Computed values

With HSE06 ΔSCF on r²SCAN+rVV10 geometries, we obtain for a C atom (in C4H10AlO; bonded to 3 H and Al) of the adsorbed product of the step O-H* + AlMe2(OiPr) → O-AlMe(OiPr)* + CH4 on amorphous HfO2 with a surface OH density of 6.7 nm⁻² (coverage 0.84 × 10¹⁴ cm⁻²) (remark: not checked against measurements; one small patch, and a learned potential made the glass; the product may have lower forms) a C 1s XPS chemical shift vs. gas-phase DMAI (its C bonded to 3 H and Al) of -1.38 eV.
With r²SCAN ΔSCF on r²SCAN+rVV10 geometries, we obtain for a C atom (in C5H14OSbSeSi; bonded to 2 H, O and C) of the adsorbed product of the step O-Sb(OEt)2* + Se(SiMe3)2 → O-Sb(OEt)(Se(SiMe3))* + SiMe3(OEt) (earlier: Sb(OEt)3 binds at O-H and loses OEt as EtOH) on (101) face of alpha-cristobalite SiO2 carrying 4.9 hydroxyls per square nanometre as single silanols (coverage 0.61 × 10¹⁴ cm⁻²) (remark: not checked against measurements; the product may have lower forms; less sure, as electrons probably drifted into a level that the hole pulls down) a core-level C 1s binding-energy shift (relative to C bonded to 2 H, O and C in gaseous Sb(OEt)3) of 0.13 eV and a final-state (screening) part of the C 1s shift (relative to C bonded to 2 H, O and C in gaseous Sb(OEt)3) of -0.57 eV.